According to AK13, Bi incorporated on the Cd sublattice (Bi_Cd) in orthorhombic ZrCdRbF₇ in Cmcm (1/4 substitution) has a total magnetization of the cell of 1 μB and a maximum local spin moment of 0.532 μB.

At the HSE12s level, Cl incorporated on the Se sublattice (Cl_Se) (site 2 of 3) in monoclinic Sn₂V₂S₅Se₃ in Pm (1/6 substitution) shows a total magnetization of the cell of 5.005 μB and a maximum local spin moment of 1.671 μB.

At the LDA level, Sb incorporated on the Ca sublattice (Sb_Ca) in tetragonal CaRbH₂F in P4/mmm (1/6 substitution) shows a total magnetization of the cell of 0.999 μB and a maximum local spin moment of 0.216 μB.

According to PBEsol+U, Ti incorporated on the Nb sublattice (Ti_Nb) in hexagonal NbLiTe₂ in P6₃/mmc (1/8 substitution) (remark: doubtful) has a total magnetization of the cell of 0.152 μB and a maximum local spin moment of 0.045 μB.

At the r²SCAN level, Ti substituting for I (site 2 of 4) in NaAuI4O12 in P1 (1 in 8) shows a total magnetization of the cell of 1 μB and a maximum local spin moment of 0.270 μB.

At the LDA+U level, Mo substituting for Cu in spinel GeCu2O4 in I41/amd (1 in 8) (remark: doubtful: the moment doesn't fit the electron count, so bands are partly filled on this k-mesh) shows a total magnetization of the cell of 2.03 μB and a maximum local spin moment of 1.735 μB.

According to r²SCAN, Cr incorporated on the Ge sublattice (Cr_Ge) in thortveitite-type Sc₂Ge₂O₇ in C2/m (1/6 substitution) has a total magnetization of the cell of 2 μB and a maximum local spin moment of 1.636 μB.

According to N12, a neutral vacant Sc site (Va_Sc) in monoclinic Sc₂Y₄O₉ in C2/m (30-atom simulation cell) has a total magnetization of the cell of 1 μB and a maximum local spin moment of 0.451 μB.

At the r2SCAN+D3(BJ)-ATM level, a neutral vacant Te site (Va_Te) (site 5 of 6) in monoclinic TaTe₃ in P2₁/m (32-atom simulation cell) (remark: doubtful: the moment doesn't fit the electron count, so bands are partly filled on this k-mesh) shows a total magnetization of the cell of 1.176 μB and a maximum local spin moment of 0.304 μB.

At the r²SCAN level, N substituting for O (site 4 of 4) in BaSr2Ti3O9 in P4/mmm (11.1% N) shows a total magnetization of the cell of 1 μB.

At the r²SCAN level, a neutral Re vacancy in Ba2ZnReO6 in Fm-3m (40-atom cell) (remark: doubtful: the moment doesn't fit the electron count, so bands are partly filled on this k-mesh) shows a total magnetization of the cell of 2.333 μB and a maximum local spin moment of 0.211 μB.

According to r2SCAN+D3(BJ), Se incorporated on the I sublattice (Se_I) in a sheet of RhClI₂ (1/16 substitution) has a total magnetization of the cell of 1 μB and a maximum local spin moment of 0.433 μB.

According to r²SCAN, Ru incorporated on the Ir sublattice (Ru_Ir) in cubic IrBaNaH₆ in F-43m (1/4 substitution) has a total magnetization of the cell of 1 μB and a maximum local spin moment of 0.924 μB.

According to GGA-PBEsol, Li incorporated on the vanadium sublattice (Li_V) in orthorhombic V₂Ni₃O₈ in Cmce (1/4 substitution) (remark: doubtful: the moment doesn't fit the electron count, so bands are partly filled on this k-mesh) has a total magnetization of the cell of 9.617 μB and a maximum local spin moment of 1.425 μB.

At the N12 level, S incorporated on the O sublattice (S_O) (6-fold site) in hexagonal Ru₂LaBa₃O₉ in P6₃/mmc (1/18 substitution) (remark: doubtful: the moment doesn't fit the electron count, so bands are partly filled on this k-mesh) shows a total magnetization of the cell of 5.828 μB and a maximum local spin moment of 0.940 μB.

At the r²SCAN level, a neutral vacant O site (Va_O) in rhombohedral MnB₂GeO₆ in R-3 (40-atom simulation cell) shows a total magnetization of the cell of 20 μB and a maximum local spin moment of 4.444 μB.

At the GGA-PBEsol level, As incorporated on the S sublattice (As_S) (site 2 of 2) in rhombohedral InSc₃S₆ in R3 (doped with 16.7% arsenic) (remark: doubtful: the moment doesn't fit the electron count, so bands are partly filled on this k-mesh) shows a total magnetization of the cell of 0.776 μB and a maximum local spin moment of 0.308 μB.

According to LDA, Mo substituting for In in InSiTe3 in P-31m (1 in 6) has a total magnetization of the cell of 2.913 μB and a maximum local spin moment of 1.921 μB.

At the mBEEF level, a neutral vacant Mg site (Va_Mg) (site 1 of 3) in monoclinic Zn₄Mg₃S₇ in Cm (42-atom simulation cell) shows a total magnetization of the cell of 2 μB and a maximum local spin moment of 0.330 μB.

According to r2SCAN+D3(BJ), a neutral vacant As site (Va_As) (site 3 of 3) in monoclinic Ga₆InP₄As₃ in Cm (42-atom simulation cell) (remark: doubtful) has a total magnetization of the cell of 1 μB and a maximum local spin moment of 0.113 μB.

At the r2SCAN+rVV10 level, Be substituting for Si in C40 CrSi2 in P6222 (1 in 18) shows a total magnetization of the cell of 1.964 μB and a maximum local spin moment of 0.496 μB.

According to GGA-PBEsol, Br incorporated on the Se sublattice (Br_Se) in tetragonal TaNa₂RbSe₄ in I-42m (1/16 substitution) (remark: doubtful: the moment doesn't fit the electron count, so bands are partly filled on this k-mesh) has a total magnetization of the cell of 0.750 μB and a maximum local spin moment of 0.354 μB.

According to GGA-PBEsol, a neutral vacant In site (Va_In) (next to 2 S and 2 Se) in tetragonal In₅CuS₄Se₄ in P-42m (28-atom simulation cell) (remark: doubtful: the moment doesn't fit the electron count, so bands are partly filled on this k-mesh) has a total magnetization of the cell of 2.3 μB and a maximum local spin moment of 0.329 μB.

According to r²SCAN, Si substituting for N in CuCNS in P63mc (1 in 8) has a total magnetization of the cell of 0.999 μB and a maximum local spin moment of 0.124 μB.